Computed values

- surface-fluorinated wurtzite ZnO(10-10), θ(F) = 11.9 nm⁻², reaction Zn* + F* + SiBr4(g) → ZnBr* + SiFBr3(g) at a top Zn atom (originally bonded to 4 F and 1 O), in-plane supercell area: 1.34 nm2: ωB97M-V//r2SCAN+rVV10 (remark: not checked against measurements; the surface is metastable, as it has a lower form) reaction energy of the ligand's uptake -1.30 eV